First-principles data

With DFT (r2SCAN), we obtain for a Ga atom (bonded to 5 O; to 6 O without the defect; 2.77 Å from the defect) at an O vacancy holding two H (charge +2; as one H on metal and a hydroxyl; the missing O was bonded to 3 Ga; nearest metals Ga at 1.9 Å, Ga at 1.9 Å, Ga at 3.1 Å, Ga at 3.8 Å and Ga at 3.9 Å) in amorphous ternary oxide containing indium and gallium in a mole ratio of 1 to 5 (remark: not checked against measurements; a learned potential made the glass; without the cell's charged background, about 0.2 eV higher per unit of positive charge; with the core hole its sign may differ) a Ga 1s XPS binding energy shift (initial-state approximation) referenced to the mean of all Ga sites in the defect-free film of 0.23 eV and a ΔE$_{B}$(Ga 1s, initial state) with respect to the same site in the defect-free cell of 0.25 eV.